AlInRh2 (space group Fm-3m, cubic) / r²SCAN+rVV10 / computed energy gap: 0.00 eV
AlZr2GeSi2(1 1 1) surface (space group Amm2, orthorhombic) / r2SCAN meta-GGA / surface energy per unit area: 1.58 J/m^2
ZnMg3S4 (space group I-42m, tetragonal) / DD-r²SCANH with spin-orbit coupling / DD-r²SCANH direct–fundamental gap difference E_g,dir − E_g: 0.00 eV
NaHoP4O12 (space group P21/c) / a search for hops corrected in HSE06 (with a learned potential, which alone relaxed some or all structures) / E_m (H_i, 3D, HSE06): 0.89 eV
Ce2SrO4 (space group Fd-3m, cubic) / r2SCAN meta-GGA / modulus of rigidity: 33 GPa / E-modulus: 88 GPa
Th3PaC4 (space group P4/mmm) / r²SCAN+rVV10 / magnetic moment per atom: 0.00 μB/atom
Ni7Si (space group P4332, cubic) / r2SCAN meta-GGA / crystallographic density D_x: 8.71 g/cm^3 / energy above the convex hull of competing phases: 43 meV atom⁻¹ / cohesive energy per atom: 4.83 eV atom⁻¹ / density of states at the Fermi level: 1.17 per eV per atom
Sc3ZrC2SbHF (space group P63mc, hexagonal) / r2SCAN meta-GGA / atomic volume: 14.4 Å^3/atom